Calculated properties

Hg$_3$CdBr$_8$ in R$\bar{3}$m was studied in r²SCAN+rVV10, where its energy above the convex hull equals 16 meV/atom, its atomization energy per atom equals 1.94 eV atom⁻¹, its calculated density equals 6.39 g/cm^3 and its formation energy E$_f$ calculated with spin–orbit coupling (SOC) equals -0.645 eV atom⁻¹.

Within DFT (r2SCAN), Ge$_4$Se$_3$S in Pmn2$_1$ is found to have an energy above the convex hull of 94 meV/atom, an atomization energy per atom of 3.42 eV atom⁻¹ and a calculated density of 5.03 g/cm^3.